| Formula | Space group | Functional | Result |
|---|---|---|---|
| Mo₂O₈U | Pban | r2SCAN+U | O 2p electron count per atom (filled states) 4.7; occupied O 2p band center relative to the valence band maximum -4.08 eV |
| AuBaBi₃ | Pmn2₁ | r2SCAN+rVV10 | Ba 5d PDOS at EF (states/eV/Ba atom) 0.30; Au 5d PDOS at EF (states/eV/Au atom) 0.11; Bi 6s PDOS at EF (states/eV/Bi atom) 0.027; Bi 6p PDOS at EF (states/eV/Bi atom) 0.48 |
| NiAs-type RhBi | P63/mmc | r2SCAN meta-GGA | product of resistivity and electron mean free path along the least favourable axis 11.7 ×10⁻¹⁶ Ω m² |
| Th2Rh5Ge2 | P4/mmm | r2SCAN meta-GGA | lightness (L*) 79; colour parameter a* 1; CIE 1976 b* coordinate 9; chroma in the CIE L*a*b* colour space 9 |